Computed values

* TbScAgGa<sub>3</sub> in P3m1: r2SCAN, from the optical spectrum plasma energy of the free electrons 2.53 eV
* TaAu<sub>3</sub> in P4/nmm: r2SCAN, from the optical spectrum plasma energy of the free electrons 5.86 eV
* YZnSn in P6<sub>3</sub>/mmc, wavelength: 633, thickness: 10: r2SCAN+rVV10, from the optical spectrum plasma energy of the free electrons 2.30 eV
* Nb<sub>2</sub>Te in C2/m: r2SCAN, from the optical spectrum plasma energy of the free electrons 2.15 eV
* TiNiP2 in P63/mmc: r2SCAN, from the optical spectrum plasma energy of the free electrons 4.00 eV
* Sc4Mg3Co in P4/mmm: r2SCAN, from the optical spectrum plasma energy of the free electrons 3.56 eV
* LaNi<sub>4</sub>Rh in Cmmm: r2SCAN, from the optical spectrum plasma energy of the free electrons 3.76 eV
* rock-salt ThN in Fm-3m: r2SCAN, from the optical spectrum plasma energy of the free electrons 6.67 eV